compound	case	theory	remark	overall electronic energy barrier (w/o ZPVE) [eV]
C in-diffusion at Al/Rh-terminated RhAl(110)	1.3 C atoms/nm², from its most stable site on the surface to that up to 2.15 Å deep	BEEF-vdW on rescaled rev-vdW-DF2 geometries	not checked against measurements; a lower route may have been missed	1.07